DFT results

r²SCAN+rVV10 gives the reaction O-Y(MeCp)2* + H2O → O-Y(MeCp)(OH)* + MeCpH (co-reactant's ligand exchange; following O-H* + Y(MeCp)3 → O-Y(MeCp)2* + MeCpH; the grafted Y is bonded to one O and one OH of the surface) on bixbyite Y2O3(111) with a bridging hydroxyl coverage of 3.1 OH/nm² (periodic surface cell, 1.94 nm²) a Bader charge of the reacting Y atom at the transition state of 2.14 e, a Bader charge of the reacting O atom at the transition state of -1.33 e and a Bader charge of the reacting H atom at the transition state of 0.39 e.